First-principles data

Compound; Space group; System; Functional; Result
Ni2Rh5; I4/mmm, No. 139; external pressure of 2 GPa; PBEsol; change in volume -0.742 %
Ir3GaGe2; P6/mmm; -; PBEsol; formation energy -0.20 eV per atom
CrBiCl6; C2, No. 5; -; optB88-vdW+U; magnetic moment 0.38 μB per atom
CdPt6Sc; P4/mmm, No. 123; -; r²SCAN; "density of states within about 0.2 eV of the Fermi level 0.808 states/eV per atom; shear modulus (Hill average) 79.73 GPa; Young's modulus (Hill average) 212.7 GPa; elastic constant C11 294.7 GPa; elastic constant C12 174.7 GPa; elastic constant C13 173.2 GPa"